DFT results

ScTi3Co2Ni6 [Cm]
functional: SOGGA
remark: doubtful: it includes the strain energy of another functional's geometry
alloy formation enthalpy from the R3m parent compounds ScTi3Co8 and ScTi3Ni8: 5.999 meV/atom